Calculated properties

formula, space group, method, remark, result
AlCu3, Pmmm, r2SCAN meta-GGA, -, NN Cu–Cu separation 2.52 Å; dNN(Cu–Al) 2.54 Å
PtRhZrMg, F-43m, r2SCAN meta-GGA, elastically unstable, stiffness matrix element C11 115 GPa; stiffness matrix element C12 186 GPa; stiffness matrix element C44 68.8 GPa
CdBaPoO, P63mc, r²SCAN+rVV10, -, zz component of the Po electric-field-gradient tensor in its principal axis system -6.85 ×10²¹ V/m²; Po quadrupolar asymmetry parameter ηQ 0.00; zz component of the O electric-field-gradient tensor in its principal axis system 6.88 ×10²¹ V/m²; O quadrupolar asymmetry parameter ηQ 0.00; size of the O NMR quadrupolar coupling CQ 4.26 MHz; highest-frequency O NQR line 1.28 MHz
RhF3, Fd-3m, r2SCAN meta-GGA, -, E(VB) − E(VB−1) 0.00 eV
AgCuLa4, P4/mmm, r2SCAN meta-GGA, -, electronic density of states at the Fermi level N(EF) 0.98 per eV per atom
NaCaSiO4H, P21, r²SCAN shifted to the HSE06 gap, -, 589 nm refractive index for polarization 31° off the c-axis 1.60; refractive index at 589 nm for light polarized along b 1.61; principal refractive index at 589 nm (58° from a) 1.64
Hf2ZnNa2Se6, C2/m, r²SCAN+rVV10, -, me* 0.69 m₀
YPSe2S2, P-1, HSE06 hybrid DFT, -, theoretical energy gap 2.36 eV
BiPbLiF8, I-4, r²SCAN + spin-orbit coupling, -, SOC-induced valence-band spin splitting 0.00 meV; spin splitting of the conduction band 15 meV; conduction-band spin-splitting coefficient α 0.11 eV Å
CuNdSb2, P4/nmm, r2SCAN meta-GGA, -, zz component of the Cu electric-field-gradient tensor in its principal axis system -0.04 ×10²¹ V/m²; Cu quadrupolar asymmetry parameter ηQ 0.00; size of the Cu NMR quadrupolar coupling CQ 0.223 MHz; highest-frequency Cu NQR line 0.111 MHz
Al3ZnLa, I-4m2, r2SCAN meta-GGA, -, interband contribution to ε2 at 3 eV 20; interband contribution to ε2 at 5 eV 7.3
Al2GaPt5, Pbam, r2SCAN meta-GGA, -, reflectivity at 450 nm 54 %; reflectivity at 550 nm 59 %; reflectivity at 633 nm 61 %; reflectivity at 650 nm 61 %